DFT-PBE gives the (11-20) face of trigonal SnCd2Se2Te (P3m1) (8.4 Å film) (remark: doubtful: it includes the strain energy of another functional's geometry) a surface energy of 0.21 J/m².
DFT-PBE gives AgCoGaO3 (Pmn21) a net moment of 0.52 μB per atom.